First-principles data

According to r²SCAN, N on O's site next to Zr on In's site in bixbyite In2O3 (space group Ia-3) (charge 0, C1 symmetry) has a nitrogen–zirconium bond distance in the defect center of 2.069 angstrom and a total spin magnetic moment of 0 Bohr magnetons.